Simulation summary

low-density a-InGaZnO4 (ρ = 4.75 g/cm³), Zn atom (bonded to 4 O at 1.87 to 2.14 Å), defect-free, quenched sample 4 / HSE06 on r2SCAN geometries (remark: such values missed their lab check; a learned potential made the glass) / ⁶⁷Zn NQCC (C_Q): 35.5 MHz